Calculated properties

HSE06 on r2SCAN geometries gives a Ga atom (bonded to 4 O; 2.54 Å from the defect) at interstitial H (charge -1; as a hydroxyl; nearest metals Ga at 2.5 Å, Ga at 2.6 Å, In at 2.8 Å, Ga at 2.8 Å and Ga at 3.6 Å) in a-In–Ga–Zn–O with cation ratio In:Ga:Zn = 1:4:1 (remark: such values missed their lab check; a learned potential made the glass; metals trap two of the electrons, and in HSE06 such forms are almost never as stable as charge +1) a quadrupole coupling C_Q of ⁷¹Ga of -20.7 MHz.

LAK on r2SCAN geometries predicts that a Ga atom (with a share of the trapped electrons; neighbours O at 1.89, 1.98 and 2.00 Å; nearest metal Zn at 2.54 Å; 2.34 Å from the defect) at interstitial H (charge -1; as a hydroxyl; nearest metals Zn at 2.3 Å, Ga at 2.3 Å, Ga at 2.4 Å, Ga at 2.7 Å and Ga at 3.0 Å) in a-Ga-Zn-O (cation ratio Ga:Zn = 5:1) (remark: such values missed their lab check; a learned potential made the glass; metals trap two of the electrons; includes a lasting rearrangement of the glass) has a quadrupole coupling C_Q of ⁷¹Ga of 42.7 MHz and a field-gradient asymmetry η of 0.27.